DFT results

AlNbO3 in P-6m2 by r2SCAN -> density 5.47 g/cm³, energy above competing phases 19 meV/atom, cohesive energy 6.64 eV/atom
Y2GeSe in R-3m by HSE06 -> density 5.47 g/cm³